gas-phase reaction InCl2(NEt2) → InCl(NEt2) + Cl by PBE0-D3(BJ) → In-Cl bond length to the leaving ligand in the reactant 2.324 Å, total Wiberg-Mayer bond index to the leaving ligand 0.88, compliance-based force constant of the bond that breaks 205 N/m, Bader fragment charge of the leaving ligand before dissociation -0.60 e, electronic dissociation energy to frozen fragments 390 kJ mol⁻¹
the gas-phase reaction InCl2(OSiH3) → InCl(OSiH3) + Cl by PBE0-D3(BJ) → In-Cl bond length to the leaving ligand in the reactant 2.299 Å, total Wiberg-Mayer bond index to the leaving ligand 0.92, compliance-based force constant of the bond that breaks 225 N/m, Bader fragment charge of the leaving ligand before dissociation -0.55 e, electronic dissociation energy to frozen fragments 363 kJ mol⁻¹